Calculated properties

1. Ta2HfN2 (R-3m): r²SCAN crystallographic density D_x 14.92 g cm⁻³, E_compound − E_competing phases 100 meV per atom, cohesive energy E_c 7.66 eV/atom, DOS at the Fermi level 0.37 per eV per atom
2. Au2AgZr6 (Fmmm): PBEsol crystallographic density D_x 9.44 g cm⁻³, E_compound − E_competing phases 31 meV per atom, DOS at the Fermi level 0.56 per eV per atom
3. Ta2Te (P4/nmm): PBEsol crystallographic density D_x 12.80 g cm⁻³, E_compound − E_competing phases -8 meV per atom, DOS at the Fermi level 0.81 per eV per atom
4. Sr3SiO5 (P4/ncc): r2SCAN+rVV10 crystallographic density D_x 4.82 g cm⁻³, E_compound − E_competing phases 4 meV per atom, cohesive energy E_c 6.05 eV/atom
5. ReLiO2F4 (P-421m): r2SCAN+rVV10 crystallographic density D_x 5.29 g cm⁻³, E_compound − E_competing phases -31 meV per atom, cohesive energy E_c 4.81 eV/atom
6. Zr6Hf3In6N13 (P2/m): PBEsol crystallographic density D_x 7.79 g cm⁻³, E_compound − E_competing phases 48 meV per atom, DOS at the Fermi level 0.14 per eV per atom
7. Ti5Pt2B8 (Immm): r²SCAN crystallographic density D_x 7.98 g cm⁻³, E_compound − E_competing phases 46 meV per atom, cohesive energy E_c 6.66 eV/atom, DOS at the Fermi level 0.23 per eV per atom
8. Ga5NaS8 (P-42m): r2SCAN+rVV10 crystallographic density D_x 3.29 g cm⁻³, E_compound − E_competing phases 23 meV per atom, cohesive energy E_c 3.82 eV/atom
9. BeSiAs2 (Pmc21): r2SCAN+rVV10 crystallographic density D_x 4.14 g cm⁻³, E_compound − E_competing phases 16 meV per atom, cohesive energy E_c 3.99 eV/atom
10. ordered CdSiSb0.5As1.5 (P2221): r2SCAN+rVV10 crystallographic density D_x 5.18 g cm⁻³, E_compound − E_competing phases 36 meV per atom, cohesive energy E_c 3.15 eV/atom
11. villiaumite (NaF): r²SCAN crystallographic density D_x 2.88 g cm⁻³, cohesive energy E_c 3.93 eV/atom [observed: density 2.79 g/cm³ (villiaumite, cubic), cohesive energy 181.8 kcal/mol (experimental atomization energy per formula unit)]
12. Cd2Sr3P2Se2 (R-3m): r²SCAN crystallographic density D_x 4.84 g cm⁻³, E_compound − E_competing phases 2 meV per atom, cohesive energy E_c 3.62 eV/atom
13. In2Cu5Lu3O10 (C2/m): r²SCAN crystallographic density D_x 7.16 g cm⁻³, E_compound − E_competing phases 46 meV per atom, cohesive energy E_c 5.31 eV/atom
14. PdNi (C2/m): r²SCAN crystallographic density D_x 10.53 g cm⁻³, cohesive energy E_c 4.34 eV/atom, DOS at the Fermi level 0.74 per eV per atom
15. AcI3 (P63/m): r²SCAN crystallographic density D_x 5.83 g cm⁻³, E_compound − E_competing phases -305 meV per atom, cohesive energy E_c 3.68 eV/atom
16. Ti5Ge2Ta2N10 (P-3m1): r²SCAN crystallographic density D_x 7.43 g cm⁻³, E_compound − E_competing phases 65 meV per atom, cohesive energy E_c 6.35 eV/atom, DOS at the Fermi level 0.23 per eV per atom